Computed values

At the rev-vdW-DF2 level, substitutional In on the Ge site (site 2 of 4) in Ge4OS3 [Pm, No. 6] (doped with 6.25% indium) shows a lattice constant a of 4.487 Å, a lattice constant b of 3.573 Å, a lattice constant c of 9.993 Å, a mean distance from the doped site to its 3 nearest neighbours of 2.601 Å and a change in volume per atom of 1.149 %.
According to DFT (PBEsol), N substituting for O (next to 1 W) in WMoO6 [P4mm] (1 in 24) has a lattice constant a of 5.314 Å, a lattice constant c of 3.961 Å, a mean distance from the doped site to its nearest neighbour of 1.798 Å and a change in volume per atom of 0.333 %.
According to DFT (PBEsol), substitutional Zn on the Ge site (site 1 of 2) in CuAg5Ge2 [Pmm2, No. 25] (doped with 25% zinc) has a lattice constant a of 4.549 Å, a lattice constant b of 5.699 Å, a lattice constant c of 4.896 Å, a mean distance from the doped site to its 12 nearest neighbours of 2.790 Å and a change in volume per atom of -1.373 %.
At the PBE+D3(BJ) level, Mo3ReSe8 [Pmm2] shows a lattice constant a of 3.254 Å, a lattice constant b of 12.75 Å and a lattice constant c of 5.674 Å.
According to DFT (PBEsol), Sr substituting for Na in Na2PdC2 [P-3m1] (under -1.2% of biaxial strain in the (0001) plane (on the ordered crystal's own axes), 1 in 12) has a lattice constant a of 4.405 Å, a lattice constant c of 5.222 Å, a mean distance from the doped site to its 3 nearest neighbours of 2.667 Å and a change in volume per atom of -0.046 %.
According to DFT (PBEsol), Pt substituting for Cu in Au3Cu [Pm-3m] (1 in 8) has a lattice constant a of 3.983 Å, a mean distance from the doped site to its 12 nearest neighbours of 2.848 Å and a change in volume per atom of 0.676 %.
According to DFT (r2SCAN), GaIn2YN4 [Cm, No. 8] has a lattice constant a of 12.77 Å, a lattice constant b of 3.539 Å and a lattice constant c of 6.080 Å.
At the DFT (PBE) level, GeSe2 (germanium diselenide) [Fdd2, No. 43] shows a lattice constant a of 11.73 Å, a lattice constant b of 24.15 Å, a lattice constant c of 8.594 Å, a density of 3.775 g/cm³, a mean distance to the nearest neighbour of 2.396 Å and a shortest distance between two atoms of 2.395 Å. Experimentally, GeSe2 (amorphous) has a density of 4.22 g/cm³.